Simulation summary

Q: What does LDA give for ordered Zr<sub>0.5</sub>Ti<sub>0.5</sub>Nb<sub>2</sub>N<sub>3</sub> (space group C2)?
A: The electronic DOS in a window of about ±0.4 eV centered on the Fermi energy is 0.385 states/eV per atom.

Task: estimate the LDA result for Ni<sub>4</sub>In<sub>7</sub>Sb (space group R3m) ((0001) in-plane biaxial strain of +1.2%).
Answer: electronic DOS in a window of about ±0.4 eV centered on the Fermi energy 0.422 states/eV per atom, E(ε) − E(0) 2.347 meV/atom and ⟨σ<sub>∥</sub>⟩ (tension positive) 1.635 GPa

Q: What does vdW-DF2 give for WTiO<sub>4</sub> (space group Pmmm) ((100) in-plane biaxial strain of +3%, no out-of-plane cell relaxation)?
A: The electronic DOS in a window of about ±0.4 eV centered on the Fermi energy is 0.544 states/eV per atom, the E(ε) − E(0) is 29.89 meV/atom and the ⟨σ<sub>∥</sub>⟩ (tension positive) is 12.74 GPa.

Task: estimate the PBE result for ordered PtGe<sub>0.125</sub>Si<sub>0.875</sub> (space group Cm) ((010) in-plane biaxial strain of +1%, no out-of-plane cell relaxation).
Answer: electronic DOS in a window of about ±0.4 eV centered on the Fermi energy 0.270 states/eV per atom, E(ε) − E(0) 3.457 meV/atom and ⟨σ<sub>∥</sub>⟩ (tension positive) 3.570 GPa

Task: estimate the PBE result for WMoN2 (space group C2/m) (+0.8% uniaxial strain along [010]).
Answer: electronic DOS in a window of about ±0.4 eV centered on the Fermi energy 0.444 states/eV per atom

Task: estimate the PBEsol result for Zn<sub>3</sub>O<sub>4</sub> (space group Fd-3m) ((111) in-plane biaxial strain of +2.4%).
Answer: electronic DOS in a window of about ±0.4 eV centered on the Fermi energy 0.828 states/eV per atom, E(ε) − E(0) 8.991 meV/atom and ⟨σ<sub>∥</sub>⟩ (tension positive) 5.681 GPa

Q: What does PBEsol give for Ni<sub>3</sub>B (space group Pnma) (ε_[010] = +2.4%, uniaxial)?
A: The electronic DOS in a window of about ±0.4 eV centered on the Fermi energy is 0.877 states/eV per atom, the E(ε) − E(0) is 3.417 meV/atom and the axial stress under uniaxial loading (tensile positive) is 4.898 GPa.

Q: What does r2SCAN give for ordered Hf<sub>1.5</sub>Zr<sub>0.5</sub>Mo<sub>0.5</sub>W<sub>0.5</sub>N<sub>3</sub> (space group R3)?
A: The electronic DOS in a window of about ±0.4 eV centered on the Fermi energy is 0.390 states/eV per atom.

Q: What does r2SCAN give for AuCu<sub>3</sub>Sn<sub>4</sub> (space group Pmma)?
A: The electronic DOS in a window of about ±0.4 eV centered on the Fermi energy is 0.323 states/eV per atom.

Task: estimate the GFN1-xTB (tight binding) result for ordered NbWS<sub>2.5</sub>Te<sub>0.5</sub>Se (space group Pm) (shear strain of +1.12% between the [010] and [100] directions) (remark: doubtful: it relaxed to a cell whose proportions differ from the given one's by over 8%).
Answer: electronic DOS in a window of about ±0.4 eV centered on the Fermi energy 0.454 states/eV per atom, E(ε) − E(0) 0.317 meV/atom and shearing stress 0.533 GPa

Task: estimate the WC result for HfZr<sub>2</sub>MoB<sub>8</sub> (space group Pmmm).
Answer: electronic DOS in a window of about ±0.4 eV centered on the Fermi energy 0.247 states/eV per atom

Task: estimate the PBEsol result for TiMoN<sub>2</sub> (space group P3m1) ((10-10) in-plane biaxial strain of -3%).
Answer: electronic DOS in a window of about ±0.4 eV centered on the Fermi energy 0.408 states/eV per atom, E(ε) − E(0) 42.11 meV/atom and ⟨σ<sub>∥</sub>⟩ (tension positive) -23.38 GPa

Q: What does r2SCAN give for In4B4As3Sb5 (space group Pmm2) (-0.75% uniaxial strain along [100])?
A: The electronic DOS in a window of about ±0.4 eV centered on the Fermi energy is 0.151 states/eV per atom, the E(ε) − E(0) is 0.343 meV/atom and the axial stress under uniaxial loading (tensile positive) is -0.509 GPa.

Q: What does PBE+D3(BJ) give for Mo₃ReS₈ (space group Pmm2)?
A: The electronic DOS in a window of about ±0.4 eV centered on the Fermi energy is 0.240 states/eV per atom.

Task: estimate the r2SCAN result for NbSi<sub>7</sub>C<sub>8</sub> (space group P3m1).
Answer: electronic DOS in a window of about ±0.4 eV centered on the Fermi energy 0.116 states/eV per atom

Q: What does rVV10 give for Re4S2Se3Te3 (space group P3m1)?
A: The electronic DOS in a window of about ±0.4 eV centered on the Fermi energy is 0.854 states/eV per atom.

Q: What does revPBE give for ZrNb<sub>2</sub>N<sub>3</sub> (space group P4/mmm)?
A: The electronic DOS in a window of about ±0.4 eV centered on the Fermi energy is 0.458 states/eV per atom.

Q: What does MS2 give for CsCl-type LiAu (space group Pm-3m)?
A: The electronic DOS in a window of about ±0.4 eV centered on the Fermi energy is 0.237 states/eV per atom.

Q: What does LAK give for Hf5InN6 (space group C2/m)?
A: The electronic DOS in a window of about ±0.4 eV centered on the Fermi energy is 0.229 states/eV per atom.

Q: What does PBEsol give for CoMnV2O7 (space group C2)?
A: The electronic DOS in a window of about ±0.4 eV centered on the Fermi energy is 0.496 states/eV per atom, the spin polarisation near the Fermi level is -47.04 % and the maximum local spin moment is 3.604 μ_B.

Task: estimate the MS2 result for ordered Hf<sub>0.125</sub>Ti<sub>0.875</sub>Si<sub>0.875</sub>Ge<sub>0.125</sub> (space group Pm) (1.5 GPa).
Answer: electronic DOS in a window of about ±0.4 eV centered on the Fermi energy 0.360 states/eV per atom

Task: estimate the r2SCAN result for PtNi<sub>2</sub> (space group I4/mmm).
Answer: electronic DOS in a window of about ±0.4 eV centered on the Fermi energy 1.068 states/eV per atom, spin polarisation near the Fermi level -64.11 % and maximum local spin moment 0.777 μ_B

Q: What does LAK give for Co<sub>2</sub>Pt<sub>3</sub>Si<sub>10</sub> (space group I4/mmm)?
A: The electronic DOS in a window of about ±0.4 eV centered on the Fermi energy is 0.158 states/eV per atom.

Task: estimate the SCAN result for IrCo (space group R-3m).
Answer: electronic DOS in a window of about ±0.4 eV centered on the Fermi energy 1.062 states/eV per atom and maximum local spin moment 1.870 μ_B